Calculated properties

We ran DFT-r2SCAN on hexagonal Zr$_{4}$MgSiC$_{2}$ in P$\bar{6}$m2 and found that its formation energy per atom is -0.71 eV/atom.

We ran DFT (LDA) on WPt2 in Cmcm and found that its formation energy per atom is -0.37 eV/atom.

When trigonal K$_{2}$AgIrH$_{6}$ in P$\bar{3}$m1 is calculated with DFT-PBEsol, the formation energy per atom is -0.31 eV/atom.

We ran DFT-r2SCAN on cubic CuAg$_{7}$P$_{4}$ in P$\bar{4}$3m and found that its formation energy per atom is 0.16 eV/atom.

When CuInTe2 in Pmn21 is calculated with rev-vdW-DF2 (remark: doubtful: it includes the strain energy of another functional's geometry), the formation energy per atom is -0.16 eV/atom. When CuInTe2 (I-42d) is measured, the formation enthalpy is -107.1 kJ/mol.

We ran RPA@r²SCAN on monoclinic V$_{2}$CP$_{2}$ in C2/m (remark: doubtful: it includes the strain energy of another functional's geometry) and found that its formation energy per atom is -0.44 eV/atom.

We ran DFT-HSE06 on TaRuRhAl in I-4m2 and found that its formation energy per atom is -0.94 eV/atom.

We ran MACE-MPA-0 (machine-learned potential) on orthorhombic Cd$_{2}$Sn$_{2}$SSe$_{3}$ in Pmm2 and found that its formation energy per atom is -0.46 eV/atom.